Calculated properties

r²SCAN run on Ir4Ge5 in P-4c2, (001) surface, ending in half a plane of IrGe2 over Ir, from the bulk band edges finished: electron affinity χ = 4.5 eV
r2SCAN with HSE06 band edges run on Bi4Cu4S9 in Pnma, H_i, optimal growth conditions for forming the defect finished: energy of formation for net charge +1 with the electron chemical potential at the VBM = 0.29 eV, energy of formation for net charge -1 with the electron chemical potential at the VBM = 2.93 eV
r²SCAN run on (010) Ba10Cu5O17 surface in P-1, Cu-terminated, with BaO beneath and, on the other side, BaO-terminated, with O beneath finished: γ_avg = 0.77 J/m2, azimuthally averaged mean surface stress (tensile > 0) = 0.6 N/m
r2SCAN+U run on (001) Mg2NiTa2O8 surface in C2/c, terminated by a half layer of O, with O, a half layer of O and O beneath finished: site-projected magnetic moment of the outermost Ni atoms = 1.67 Bohr magnetons
r²SCAN run on (100) PtAsP surface in P2_13, AsP-terminated, with Pt beneath finished: E_surf = 1.4 J/m2
r2SCAN+rVV10 with HSE06 band edges run on Sr2MgBiSb in Cmc2_1, Al_Mg finished: (+1/0) donor level above the valence band = 1.16 eV, (+1/0) donor level below the conduction band = 0.02 eV
r²SCAN run on 4H-SiC in P63mc, vanadium (V, which isn't a vacancy) on Si's site next to a vacancy of Si (remark: V_Si–v_Si(-4) may not be converged; V_Si–v_Si can rearrange into a lower defect) finished: (−3/−4) transition level above the valence band = 2.81 eV
r2SCAN with HSE06 band edges run on B-Ta2O5, Rh_Ta finished: number of unpaired electrons per defect of charge +4 = 0.00, number of unpaired electrons per defect of charge +3 = 1, number of unpaired electrons per defect of charge +2 = 2, number of unpaired electrons per defect of charge +1 = 3, number of unpaired electrons per defect of charge 0 = 2, number of unpaired electrons per defect of charge -1 = 1
r²SCAN run on Y3MgAgAu2Ga2 in Amm2, (102) surface, ending in 2 Au over 2 Y finished: vacuum work function = 3.6 eV
r²SCAN run on (010) Sc2NiSi2 surface in C2/m, Sc2NiSi2-terminated, with Sc2NiSi2 beneath finished: vacuum work function = 4.0 eV
r²SCAN run on CdTe, (V_Te–V_Te) defect complex finished: binding energy of the complex ((V_Te-V_Te)⁺⁴ from V_Te⁺² + V_Te⁺², isolated defects minus complex) = -1.00 eV, binding energy of the complex ((V_Te-V_Te)⁺² from V_Te⁰ + V_Te⁺², isolated defects minus complex) = 0.41 eV, binding energy of the complex ((V_Te-V_Te)⁰ from V_Te⁰ + V_Te⁰, isolated defects minus complex) = 0.44 eV
r2SCAN+rVV10 run on (0001) Ba2Ni2Rh surface in R-3m, Ba-terminated, with Ni beneath finished: E_surf = 0.3 J/m2
r²SCAN run on ZrMoN2 in Pnma, (001) surface, ending in Mo over 2 N finished: vacuum work function = 3.8 eV
r²SCAN run on (10-11) BaNi2Ga surface in R-3m, Ga-terminated, with Ni beneath and, on the other side, Ni-terminated, with Ba beneath finished: γ_avg = 1.15 J/m2, azimuthally averaged mean surface stress (tensile > 0) = 0.2 N/m
r2SCAN with HSE06 band edges run on Sc2S3 in C2/m, Zn on Sc's site, site 4g at 0 0.33 0, in the growth that favours it most (remark: further charges may be stable) finished: energy of formation for net charge +1 with the electron chemical potential at the VBM = 1.53 eV, energy of formation for net charge -1 with the electron chemical potential at the VBM = 2.12 eV
r²SCAN run on (10-11) Y3Ru4Al12 surface in P6_3/mmc, terminated by 4 Al, with 2 Al beneath and, on the other side, Al-terminated, with Al and 2 Y beneath finished: γ_avg = 1.87 J/m2, azimuthally averaged mean surface stress (tensile > 0) = 1.7 N/m